{"formula": "VW", "case": "(100) film, about 8 Å thick, with Ta for the outermost V", "xc": "GGA-PBEsol", "mean NN distance [Å]": 2.589, "out-of-plane distance between the outermost atoms [Å]": 6.323, "distance from a substituted site to the nearest host atom in the film [Å]": 2.663}
{"formula": "Hf3C2", "sg": "R-3m", "case": "(11-20) surface, 6.5 Å film", "xc": "r²SCAN", "mean NN distance [Å]": 2.150, "z_max − z_min of the slab's atomic positions [Å]": 4.753, "minimum atomic pair distance r_min [Å]": 2.099}
{"formula": "Mg6Pt2Ag", "sg": "P-3m1", "case": "(10-11) surface, 10.8 Å film", "xc": "r²SCAN", "mean NN distance [Å]": 2.709, "z_max − z_min of the slab's atomic positions [Å]": 10.27, "minimum atomic pair distance r_min [Å]": 2.644}
{"formula": "IrPt2(10-10) surface", "sg": "P-3m1, #164", "case": "12.0 Å thick film", "xc": "r²SCAN", "mean NN distance [Å]": 2.674, "z_max − z_min of the slab's atomic positions [Å]": 10.99, "minimum atomic pair distance r_min [Å]": 2.618}
{"formula": "Ru2NiCuAl4(100) surface", "sg": "I4mm, #107", "case": "4.0 Å thick film", "xc": "r²SCAN", "mean NN distance [Å]": 2.493, "z_max − z_min of the slab's atomic positions [Å]": 2.269, "minimum atomic pair distance r_min [Å]": 2.442}
{"formula": "MgCdSTe", "sg": "R3m", "case": "(11-20) surface, 4.3 Å film", "xc": "HSE06", "mean NN distance [Å]": 2.497, "z_max − z_min of the slab's atomic positions [Å]": 3.083, "minimum atomic pair distance r_min [Å]": 2.366}
{"formula": "Ba2SnGe(010) surface", "sg": "Amm2, #38", "case": "10.3 Å thick film", "xc": "r²SCAN", "mean NN distance [Å]": 3.059, "z_max − z_min of the slab's atomic positions [Å]": 8.292, "minimum atomic pair distance r_min [Å]": 2.755}
{"formula": "GdCu2In", "sg": "Fm-3m", "case": "(110) surface, 9.3 Å film", "xc": "GGA-PBEsol", "mean NN distance [Å]": 2.752, "z_max − z_min of the slab's atomic positions [Å]": 7.546, "minimum atomic pair distance r_min [Å]": 2.724}
{"formula": "La4RhPd(101) surface", "sg": "P4/mcc, #124", "case": "7.1 Å thick film", "xc": "r²SCAN", "mean NN distance [Å]": 2.804, "z_max − z_min of the slab's atomic positions [Å]": 5.772, "minimum atomic pair distance r_min [Å]": 2.490}
{"formula": "TiRhPtAu(100) surface", "sg": "I-4m2, #119", "case": "5.9 Å thick film", "xc": "r²SCAN", "mean NN distance [Å]": 2.564, "z_max − z_min of the slab's atomic positions [Å]": 4.422, "minimum atomic pair distance r_min [Å]": 2.430}
{"formula": "Nb3IrPt2", "sg": "P4/mmm", "case": "(110) surface, 4.0 Å film", "xc": "r²SCAN", "mean NN distance [Å]": 2.659, "z_max − z_min of the slab's atomic positions [Å]": 1.932, "minimum atomic pair distance r_min [Å]": 2.639}
{"formula": "In5NP2As2(010) surface", "sg": "Cm, #8", "case": "4.1 Å thick film", "xc": "r²SCAN", "mean NN distance [Å]": 2.347, "z_max − z_min of the slab's atomic positions [Å]": 3.526, "minimum atomic pair distance r_min [Å]": 2.063}
{"formula": "MoIr3Al2(110) surface", "sg": "P4/mmm, #123", "case": "4.1 Å thick film", "xc": "r²SCAN", "mean NN distance [Å]": 2.557, "z_max − z_min of the slab's atomic positions [Å]": 2.261, "minimum atomic pair distance r_min [Å]": 2.546}
{"formula": "Mn2Co4Ga2C", "sg": "I4/mmm", "case": "(101) surface, 12.6 Å film", "xc": "GGA-PBEsol", "mean NN distance [Å]": 2.021, "z_max − z_min of the slab's atomic positions [Å]": 10.97, "minimum atomic pair distance r_min [Å]": 1.861}
{"formula": "Pt3Cu", "sg": "R-3m", "case": "(11-20) surface, 8.2 Å film", "xc": "r²SCAN", "mean NN distance [Å]": 2.591, "z_max − z_min of the slab's atomic positions [Å]": 6.664, "minimum atomic pair distance r_min [Å]": 2.531}
{"formula": "La2AsTe(110) surface", "sg": "P4/mmm, #123", "case": "12.5 Å thick film", "xc": "r²SCAN", "mean NN distance [Å]": 3.077, "z_max − z_min of the slab's atomic positions [Å]": 10.10, "minimum atomic pair distance r_min [Å]": 2.925}
{"formula": "Ca6GaAl", "case": "(100)-oriented film, film thickness ca. 13 Å, Miller indices {110} in the underlying tetragonal lattice, In substitution at the outermost Al positions", "xc": "GGA-PBEsol", "mean NN distance [Å]": 3.286, "out-of-plane distance between the outermost atoms [Å]": 10.62, "distance from a substituted site to the nearest host atom in the film [Å]": 3.186}
{"formula": "Pd2AuSn4(10-11) surface", "sg": "R-3m, #166", "case": "11.2 Å thick film", "xc": "r²SCAN", "mean NN distance [Å]": 2.724, "z_max − z_min of the slab's atomic positions [Å]": 9.620, "minimum atomic pair distance r_min [Å]": 2.671}
{"formula": "LiScI4", "sg": "C2/m, #12", "case": "2D form, 1-layer", "xc": "HSE06+D3", "mean NN distance [Å]": 2.882, "out-of-plane distance between the outermost atoms [Å]": 3.415, "a [Å]": 4.168, "cell length b [Å]": 7.248}
{"formula": "K2AgVS4(010) surface", "sg": "Fddd, #70", "case": "6.4 Å thick film", "xc": "HSE06", "mean NN distance [Å]": 2.422, "z_max − z_min of the slab's atomic positions [Å]": 5.083, "minimum atomic pair distance r_min [Å]": 2.127}
{"formula": "Pt2NiAg", "case": "(11-20)-oriented film, about 8 Å thick, with zinc in place of the outermost silver", "xc": "GGA-PBEsol", "mean NN distance [Å]": 2.543, "out-of-plane distance between the outermost atoms [Å]": 6.692, "distance from a substituted site to the nearest host atom in the film [Å]": 2.608}
{"formula": "ZrPt6Zn5(010) surface", "sg": "Cmmm, #65", "case": "12.0 Å thick film", "xc": "r²SCAN", "mean NN distance [Å]": 2.656, "z_max − z_min of the slab's atomic positions [Å]": 10.51, "minimum atomic pair distance r_min [Å]": 2.606}
{"formula": "Ir8Pd(001) surface", "sg": "I4/mmm, #139", "case": "7.7 Å thick film", "xc": "r²SCAN", "mean NN distance [Å]": 2.638, "z_max − z_min of the slab's atomic positions [Å]": 5.862, "minimum atomic pair distance r_min [Å]": 2.624}
{"formula": "TaNbP2(010) surface", "sg": "Pc, #7", "case": "14.1 Å thick film", "xc": "r²SCAN", "mean NN distance [Å]": 2.486, "z_max − z_min of the slab's atomic positions [Å]": 13.20, "minimum atomic pair distance r_min [Å]": 2.362}
{"formula": "TiCoNi2Al2", "case": "(010) film, about 12 Å thick (on the ordered crystal's own axes), with Cu for the outermost Al", "xc": "GGA-PBEsol", "mean NN distance [Å]": 2.419, "out-of-plane distance between the outermost atoms [Å]": 10.10, "distance from a substituted site to the nearest host atom in the film [Å]": 2.488}
{"formula": "CsRbZn2P2(11-20) surface", "sg": "P-3m1, #164", "case": "8.1 Å thick film", "xc": "HSE06", "mean NN distance [Å]": 2.642, "z_max − z_min of the slab's atomic positions [Å]": 7.660, "minimum atomic pair distance r_min [Å]": 2.205}
{"formula": "LaAg2Zn2", "sg": "I4/mmm", "case": "(100) surface, 4.3 Å film", "xc": "r²SCAN", "mean NN distance [Å]": 2.731, "z_max − z_min of the slab's atomic positions [Å]": 2.721, "minimum atomic pair distance r_min [Å]": 2.564}
{"formula": "BaPtBi(11-20) surface", "sg": "P63/mmc, #194", "case": "7.0 Å thick film", "xc": "r²SCAN", "mean NN distance [Å]": 2.949, "z_max − z_min of the slab's atomic positions [Å]": 5.031, "minimum atomic pair distance r_min [Å]": 2.646}
{"formula": "Pd5Ag4(100) surface", "sg": "I4/mmm, #139", "case": "8.4 Å thick film", "xc": "r²SCAN", "mean NN distance [Å]": 2.751, "z_max − z_min of the slab's atomic positions [Å]": 7.182, "minimum atomic pair distance r_min [Å]": 2.725}
{"formula": "MgIr2O6", "sg": "P42/mnm", "case": "(001) surface, 4.6 Å film", "xc": "r²SCAN", "mean NN distance [Å]": 1.836, "z_max − z_min of the slab's atomic positions [Å]": 3.946, "minimum atomic pair distance r_min [Å]": 1.762}
{"formula": "Sc2InN3(001) surface", "sg": "Cmcm, #63", "case": "9.1 Å thick film", "xc": "HSE06", "mean NN distance [Å]": 2.203, "z_max − z_min of the slab's atomic positions [Å]": 6.922, "minimum atomic pair distance r_min [Å]": 2.168}
{"formula": "Fe2AgAl3(110) surface", "sg": "P4/mmm, #123", "case": "8.1 Å thick film", "xc": "GGA-PBEsol", "mean NN distance [Å]": 2.507, "z_max − z_min of the slab's atomic positions [Å]": 6.264, "minimum atomic pair distance r_min [Å]": 2.438}